First-principles data

initially bare Cu(111), after adsorbing 18.2 H per nm², 0.66 nm² cell | r2SCAN+rVV10 (remark: from a provisional projection) | initial mean ICOHP of intact Cu–Cu backbonds, surface Cu later bonded to 3 added H -0.86 eV | final-state average ICOHP of the unbroken back bonds to Cu of surface Cu atoms having 3 added H neighbours -0.67 eV
pair of neutral Xe and Pt atoms in vacuum, lowest-energy state found, classical scattering from the repulsive branch, as a function of c.m. collision energy | scalar-relativistic ωB97M-V (remark: not checked against measurements) | diffusion cross-section Q⁽¹⁾ at E = 100 eV 5.77 Å² | diffusion cross-section Q⁽¹⁾ at E = 300 eV 3.87 Å² | diffusion cross-section Q⁽¹⁾ at E = 1000 eV 2.27 Å² | diffusion cross-section Q⁽¹⁾ at E = 3000 eV 1.27 Å²
the reaction BHN(CH3)2* → BN(CH3)2* + H* on Mo(321) | RPBE//rev-vdW-DF2 | intrinsic activation energy of the surface step, from the adsorbed reactant 0.16 eV
gas-phase ion-pair formation e⁻ + SiCpMe → SiMe⁺ + Cp⁻ + e⁻ | PBE0-D3(BJ)//ωB97X-D3(BJ) (remark: not checked against measurements) | 0 K thermochemical limit for the reaction 8.39 eV
third transition state (TS3) in the mechanism by which HF breaks the Ge–O bond of Ge(OH)F2-OGe(OH)3 (a cluster representing GeO2) in water, 3 further explicit waters, etchant at 1 mol/L, associative path; at this point: H transfer | ωB97M-V/SMD//B3LYP-D4 | Ge-O Wiberg bond order (bond to the leaving group) 0.46 | IAO-derived charge of the germanium center 1.82 e | leaving O atom charge (IAO) -0.83 e
amorphous In-Ga-Zn-O (In:Ga:Zn = 4:2:3), O atom (neighbours Zn at 2.09 Å (which has 3 O), In at 2.12 Å (5 O), In at 2.15 Å (6 O), In at 2.20 Å (6 O); 2.58 Å from the defect) at an O vacancy holding one H (charge +1; as H on metal; the missing O was bonded to 1 In, 1 Ga and 2 Zn; nearest metals Zn at 1.8 Å, Zn at 2.1 Å, In at 2.5 Å, Ga at 2.9 Å and Zn at 3.4 Å) | HSE06 on r2SCAN geometries (remark: such values missed their lab check; a learned potential made the glass) | NQCC C_Q for ¹⁷O 2.16 MHz | asymmetry η_Q of the quadrupole coupling tensor 0.57
single Al atom on a freestanding h-BN sheet, one layer thick, with one N atom removed, adsorption from the upper side, relaxed | r2SCAN+rVV10 | atoms-in-molecules (AIM) charge on Al 1.00 e | Hirshfeld atomic spin moment, Al 0.00 Bohr magnetons | N↑ − N↓ 0 Bohr magnetons | closest Al–B distance 2.12 Å
clean (2 × 1) Si(001) surface, band of the Si-H stretch of SiH bonded to three Si (one mode per cell) at the reacting site after the step SbH3(g) → SbH2* + H* (at the two atoms of one dimer (bare Si and bare Si)), lateral cell size 2.4 nm² | DFT-PBEsol (remark: not checked against measurements; the product may have lower forms; rough, from few k-points) | IR band intensity per simulation cell (sum over both field directions parallel to the surface) 15 km/mol
clean W(110), reaction AlMe3 → C3H8Al* + H* (by C-H scission; AlMe3 = trimethylaluminium) at a full inhibitor layer of (dimethylamino)trimethylsilane (bound by SiMe3(NMe2) → SiC5H14N* + ½ H2; 2.0 per nm²), lateral cell area: 1.48 nm² | r2SCAN+rVV10 (remark: not checked against measurements; other bonds change too) | ΔE_r for forming the adsorbed products from the non-interacting reactants -2.50 eV
second intermediate in the aqueous cleavage of the Hf-O bond of Hf(OH)3-OZr(OH)3 (a cluster model of doped or mixed HfO2) by F⁻, 3 further explicit waters, etchant at 1 mol/L, a path on which the metal first binds the new group; at this point: with the bond whole and a new group other than water on the metal | B3LYP-D4/C-PCM | r(Hf–O_leaving) 2.180 Å | Hf–F distance to the incoming group 2.063 Å | angle subtended at the central atom by the added group and the leaving group 84 degrees
HO2⁻-induced Si–O scission in Si(OH)F2-OSiH3 (a cluster mimicking SiO2) in aqueous medium via a pathway that preserves the reagent's O–O bond, microsolvated by 3 extra waters, 1 mol/L etchant, associative route | DLPNO-CCSD(T)/CBS//B3LYP-D4 plus ωB97M-V/SMD solvation (remark: this method missed its lab check) | Gibbs free energy of the reactant complex relative to the separated reactants at 25 °C -36.3 kJ/mol | ΔG‡(TS1) vs. separated reactants (Si–O formation, 25 °C) 13.1 kJ/mol | relative Gibbs energy of intermediate 1 (adduct, 25 °C, separated reactants = 0) -31.0 kJ/mol | ΔG‡(TS2) with respect to the separated reactants for Si–O bond formation at 25 °C 2.4 kJ/mol | G(INT2, adduct) − G(separated reactants) at 25 °C 3.3 kJ/mol | ΔG(separated reactants → TS3) at 25 °C with 2 H transfers in TS3 48.6 kJ/mol
SiOCH model surface of methylated a-SiO2 (2.8 Si-CH3/nm², 1.4 OH/nm²), reaction O-H* + SiMe2Cl2 → O-SiMe2Cl* + HCl (SiMe2Cl2 = dichlorodimethylsilane), lateral cell area: 1.45 nm² | r2SCAN+rVV10 (remark: one patch of a glass that a learned potential made; the slab may have a lower form) | q_B(reacting O, TS) from Bader charge analysis -1.50 e | q_B(reacting H, TS) from Bader charge analysis 0.63 e | q_B(reacting Si, TS) from Bader charge analysis 2.94 e | q_B(reacting Cl, TS) from Bader charge analysis -0.77 e
gas-phase reaction cyclo[CH(SiI3)CHCHCHCH] → cyclo[C(SiI2)CHCHCHCH] + HI | RPBE//PBE0-D3(BJ) (remark: the same calculation in ωB97M-V missed its lab check on main-group barriers) | Eyring activation enthalpy at 298 K (single step) 220.1 kJ/mol
amorphous Si3N4 with 4.3 NH2 and 4.3 NH per 100 Å² of surface, chlorotrimethylsilane adsorbed, 1.16 nm² slab cell, gas phase at 10 Pa | transition-state theory on ωB97M-V//r2SCAN+rVV10 (remark: not checked against measurements; one patch of a glass that a learned potential made; the slab has a lower form) | log10(θ) at adsorption-desorption equilibrium for the intact molecule, 250 °C, reactions ignored -6.9
gaseous TaF(NH2), name: amidofluorotantalum | r2SCAN-D4//ωB97X-D3(BJ) (remark: not checked against measurements; a ground state's spin is unsure) | IP_vert 7.33 eV | IP_ad 7.13 eV | electron affinity (vertical) 0.45 eV | AEA 0.50 eV | VDE of the anion 0.78 eV
bare RuAl (110) substrate, surface Ru atom (bonded to 6 Al and 4 Ru, and to 3 C of the adsorbate; 0.3 Å above the adsorbate-free surface's top heavy atom) beside reacted thiophene (rearranged), areal coverage of 1.00 per square nanometer | PBEsol ΔSCF on r2SCAN+rVV10 geometries (remark: its lab check passed, but had no case like this; its calibration, in a metal, may not carry over; other products may be lower) | Ru 3d5/2 core-electron binding energy (CEBE) from E_F on a scale anchored to one measured line 279.21 eV
zinc-blende InP [F-43m], interstitial O, charge 0, atom: In with 1 O at 2.09 Å and 3 P at 2.52 to 2.53 Å, 2.1 Å from the defect | HSE06 ΔSCF on r2SCAN geometries (remark: such values missed their lab check, which had only other elements; one k-point can split like atoms by about 0.3 eV) | In 3d core-level shift relative to the perfect crystal -0.04 eV
vapor-phase elimination of atomic F from TeHF to give TeH | B2GP-PLYP-D3(BJ)//ωB97X-D3(BJ) (remark: not checked against measurements) | bond cleavage energy at 0 K 3.31 eV
a vacancy of Mo beside O on S's site in free-standing monolayer 2H-MoS2 | r2SCAN+rVV10 (remark: such values missed their lab check) | trap level E_t − E_v (0/+1) -0.08 eV | trap depth E_c − E_t (0/+1) 1.85 eV | ε(+1/0) − E_vac -6.24 eV | trap level E_t − E_v (-1/0) 0.96 eV | trap depth E_c − E_t (-1/0) 0.80 eV | ε(0/-1) − E_vac -5.20 eV
CH3C(C)CH adsorbate on Ru(10-11) | rev-vdW-DF2 | net QTAIM charge on the adsorbate -0.88 e | change in work function due to adsorption of one adsorbate per 0.93 nm² -0.75 eV | highest unscaled harmonic adsorbate frequency ω_max 3032 cm⁻¹
AlCl3 on Al/Rh-terminated RhAl(110) | rev-vdW-DF2 (remark: this method missed its lab check on binding energies) | harmonic free energy of adsorption at 10 Pa and 200 °C -0.69 eV | harmonic free energy of adsorption at 10 Pa and 300 °C -0.44 eV | harmonic free energy of adsorption at 10 Pa and 400 °C -0.20 eV
the aqueous cleavage of the Si-Ge bond of SiF3-GeH3 (a cluster model of SiGe) by HF2⁻, 3 further explicit waters, etchant at 1 mol/L, associative path | r2SCAN-D4/SMD//B3LYP-D4 (remark: this method missed its lab check; ωB97M-V's barriers for Ge and SiGe are far above those from measured etch rates) | free energy of activation ΔG_act (25 °C, max. rise from reactants or any prior minimum) 35.8 kJ/mol | log10 of the pseudo-first-order Eyring rate constant per bond in s⁻¹ at 25 °C and 1 mol/L etchant 6.5
hydrogenated amorphous silicon nitride (SiN:H) with 20% H (modelled as Si44N62H26), reaction Si-H + H2O → Si-OH + H2 of one molecule with one Si-H bond, lowest found in a search over such bonds | r2SCAN on r2SCAN+rVV10 geometries (remark: barely checked against measurements; the glass is a bond-switching model; probably about 0.2 eV too low, to judge by coupled cluster on molecules) | saddle-point energy (isolated molecule + pristine glass taken as zero) 0.83 eV
Si dangling bond (back-bonded to two Ge and one O) near the HfO2/SiO2/Si0.75Ge0.25(001) interface with Si0.75Ge0.25 strained to Si, 0.4 Å into the Si0.75Ge0.25 from interface 4, the lower (001) face of Si0.75Ge0.25 against SiO2, total charge 0, reaction: among the atoms of Si-H + HCl, a step that breaks Si-H, O-H and Hf-Cl and forms Si-Cl and H-H | DFT-HSE06 (remark: one path at one site in one model; the products have a lower arrangement; not checked against measurements) | final-state energy relative to the isolated neutral passivated site and gas-phase HCl -0.22 eV